Computed values

Calculations on the (100) surface of TiNiGe2 (Pmn21) (9.8 Å film) with DFT (PBE) yield an avg. NN distance r_NN of 2.482 Å, a slab thickness between the outermost nuclei of 8.015 Å and a min. internuclear distance of 2.365 Å.

Calculations on Pd2Pt (No. 164) with r2SCAN meta-GGA (remark: doubtful) yield a density of states within about 0.4 eV of the Fermi energy of 1.489 states/eV per atom.

With r2SCAN meta-GGA, we obtain for wurtzite ZnS (10-10) (No. 186) (13.1 Å thick layer) a calculated E_g^dir of 2.839 eV. In experiments on bulk ZnS (2H, P63mc), the band gap is 3.91 eV (2 K, gap at Gamma).

With DFT (PBEsol), we obtain for YScTa2Ga4As4 (C222) a density of states within about 0.4 eV of the Fermi energy of 0.440 states/eV per atom and a ScTaGa2As2–YTaGa2As2 mixing energy (F222 endmembers as reference) of 1.228 meV per atom.

Calculations on VNb3Ta2N6 (No. 143) with BLYP yield a cell volume per atom of 11.7 Å^3/atom.

With DFT (PBEsol), we obtain for PbCdTe2 (R-3m) a cell volume per atom of 30.1 Å^3/atom.

Calculations on a neutral H interstitial in Ga2NAs (No. 160) (28 atoms per supercell) with DFT (PBE) yield a density of states within about 0.4 eV of the Fermi energy of 0.174 states/eV per atom.

Calculations on Ag on the Ca site (6-fold site) in Ca2AsCl (No. 156) (at a (0001) biaxial strain of +1.5% (ordered structure's axes), site fraction 1/18) with LDA+U (remark: doubtful: the moment doesn't fit the electron count, so bands are partly filled on this k-mesh) yield a M_tot per cell of 0.877 μ_B and a max. atomic spin moment m_s of 0.066 μ_B.

With DFT (PBEsol), we obtain for a neutral Sn monovacancy in SnSi3Ge4 (No. 160) (32 atoms per supercell) an average outward movement of the atoms coordinating the defect site of -0.475 Å and a maximum host-atom displacement of 0.631 Å.

With r2SCANh, we obtain for Si substituting for Sb in In3P2Sb (P3m1) (1 in 4) (remark: doubtful) a M_tot per cell of 0.000 μ_B and a max. atomic spin moment m_s of 0.000 μ_B.

Calculations on a neutral Ga-on-As antisite (next to 1 Al and 3 Ga) in Ga2AlAs3 (Cm) (30-atom cell, from the pure elements) with PET-OMAD-S (machine-learned potential) yield a formation enthalpy of 2.22 eV.

With DFT (PBEsol), we obtain for CoMnB4 (110) (No. 25) (7.1 Å thick layer) (remark: doubtful) a density of states within about 0.2 eV of the Fermi energy of 0.428 states/eV per atom.